First-principles data

1. Pt8GaCu7 [C2/m], middle pair: r2SCAN (remark: doubtful: the cell, or its vacuum, may be too small for this result) binding energy Eb of the defect pair (negative for attraction) 0.026 eV
2. In4GaAlN6 [R3], neutral In vacancy (site 2 of 2), 24-atom cell, from the pure elements: SevenNet-l3i5 (machine-learned potential) E_f 5.76 eV
3. Ba2SrTaO6 [P2_1/c, monoclinic], point defect K_Sr, on 1 of 4 sublattice sites: r²SCAN+SOC (remark: doubtful: it includes the strain energy of another functional's geometry) ΔE_sub 5.25 eV
4. BaGaAl (100) surface [P4/nmm, tetragonal], thickness t = 11.1 Å: N12-SX calculated band gap 0.00 eV